Compound; Space group; Functional; Surface energy [J/m²]; Work function [eV]
Co4Ir3; Immm; r2SCAN, for its lowest face; 2.09; 5.14
W2CuAl5; P-4m2, No. 115; r2SCAN+rVV10, for its lowest face; 2.18; 4.66